Calculated properties

Sr-Au compound SrAu5 (P6/mmm)
functional: LDA
calculated band-gap energy: 0.0 eV

Cu5Sn (Cmmm)
functional: r2SCAN
calculated band-gap energy: 0.0 eV
measured: Cu5Sn (phase not stated): band gap = 0 eV (metallic, no gap)

scandium carbide (Sc4C3) (I-43d), +1.5% biaxial strain in the (001) plane, other dimensions held
functional: TM
calculated band-gap energy: 0.5 eV

hafnium nickel silicide (Hf2NiSi2) (C2/m)
functional: r2SCAN
calculated band-gap energy: 0.0 eV

Sr-Ru-Al compound SrRuAl2 (Cmcm)
functional: LDA
calculated band-gap energy: 0.0 eV

hafnium titanium tin sulfide (Hf2Ti2SnS10) (C2/m), at 6 GPa
functional: HSE06+D3(BJ)
calculated band-gap energy: 0.6 eV

Ag2MgI4 (Cmmm)
functional: rMGGAC
calculated band-gap energy: 1.5 eV

C2N5Ti6Zr (Cm)
functional: MS2
calculated band-gap energy: 0.0 eV